Calculated properties

[GGA-PBE] Ti3La2K2O10 (space group I4/mmm, No. 139), -0.8% biaxial strain in the (110) plane: electron effective mass m* = 0.63 m0
[r²SCAN] nitratine (NaNO3) (space group R-3c): electron effective mass m* = 2.60 m0
[PBE+D3] Ga4SeS3 (space group P3m1), -0.75% biaxial strain in the (0001) plane (remark: doubtful): electron effective mass m* = 0.18 m0
[r²SCAN] RbCuTiN2 (space group P-4m2), -1.5% uniaxial strain along [100]: electron effective mass m* = 0.44 m0
[GGA-PBE] Ga2InBiO6 (space group P-3m1, No. 164): electron effective mass m* = 0.25 m0
[GGA-PBEsol] ordered In1.5Al0.5O3 (space group R3, No. 146), +1% biaxial strain in the (11-20) plane: electron effective mass m* = 0.20 m0
[LDA] AlBiSc2O6 (space group P-6m2, No. 187) (remark: doubtful): electron effective mass m* = 1.81 m0
[GGA-PBE] ordered Sc0.4In0.2Al0.2Ga0.2N (space group Cm, No. 8), +3% biaxial strain in the (001) plane, other dimensions held: electron effective mass m* = 0.21 m0
[PBEsol+U] ordered PbHf0.5Ti0.5O3 (space group P4mm, No. 99): electron effective mass m* = 0.31 m0
[GGA-PBEsol] PdNa2C2 (space group P-3m1, No. 164): electron effective mass m* = 0.21 m0
[GGA-PBEsol] Zn6S5Se (space group P3m1), -1.5% biaxial strain in the (0001) plane: electron effective mass m* = 0.16 m0
[revPBE] GeC7 (space group P-43m): electron effective mass m* = 0.42 m0
[PBE+D3(BJ)] CdSnO2 (space group Cm, No. 8), on the lattice of SnZnO2: electron effective mass m* = 0.22 m0
[GGA-PBEsol] Tl2SeBr6 (space group Fm-3m, No. 225): electron effective mass m* = 0.30 m0
[LDA] ZrSrO3 (space group Pnma, No. 62), -2% uniaxial strain along [010]: electron effective mass m* = 0.65 m0
[rSCAN] Ti2PbBaO6 (space group P4/mmm, No. 123) (remark: doubtful): electron effective mass m* = 0.68 m0
[GGA-PBE] ScAl3O6 (space group P-3m1), at 4 GPa: electron effective mass m* = 1.91 m0
[r2SCAN+D3(BJ)] ordered W0.25Mo0.75S1.5Se0.5 (space group Pm, No. 6), +1% uniaxial strain along [010], other dimensions held (remark: doubtful): electron effective mass m* = 0.67 m0
[GGA-PBEsol] CdSnSi2O7 (space group C2), +1.5% biaxial strain in the (001) plane, other dimensions held: electron effective mass m* = 0.34 m0
[GGA-PBE] ordered Sn0.5Si0.5O2 (space group F222, No. 22), -3% biaxial strain in the (001) plane: electron effective mass m* = 0.61 m0
[GGA-PBE] Tl2Te5 (space group I4/m) (remark: doubtful: the gap is so narrow that the bands may be inverted): electron effective mass m* = 0.25 m0
[GGA-PBE] HfPbBi2O6 (space group Pmm2, No. 25): electron effective mass m* = 0.67 m0
[PBE+D3(BJ)] Ga2GeSiO7 (space group Cm, No. 8): electron effective mass m* = 0.33 m0
[GGA-PBEsol] ZrHf2Si3N8 (space group P1, No. 1), +1% biaxial strain in the (010) plane (remark: doubtful): electron effective mass m* = 0.99 m0